Calculated properties

Crystal & Space group & Case & Theory & Remark & ω$_{max}$(Γ) [cm-1] \\
\hline
Ga$_{2}$AlPAs$_{2}$ & Imm2, No. 44 & - & GGA-PBEsol & without LO-TO splitting & 414 \\
ordered YSBr$_{0.5}$I$_{0.5}$ & Pmm2, No. 25 & using the Sc$_{2}$S$_{2}$BrI cell parameters & r2SCAN+D3(BJ) & without LO-TO splitting & 404 \\
Li$_{4}$RaSb$_{2}$ & R-3m, No. 166 & biaxial ε$_{∥}$ = +1%, (0001) plane & r²SCAN & without LO-TO splitting & 344 \\
TiWP2 & P-3m1 & - & optB88-vdW & without LO-TO splitting & 408 \\